crystal  symmetry  system  theory  result
Ca2SbPO6  Cmcm  -  PBEsol  calculated minimum vertical band gap 3.018 eV
Mg6S2SeTe3  P3m1, #156  -  r²SCAN  calculated minimum vertical band gap 2.170 eV
Ga5H9  I4mm, #107  under 0.5 GPa pressure  evGW0@r²SCAN  calculated minimum vertical band gap 4.718 eV; median energy of optical excitations 7.746 eV
Cu4Hg2SiGeS4Se4  P1, #1  under 4 GPa pressure  HSE06  calculated minimum vertical band gap 1.219 eV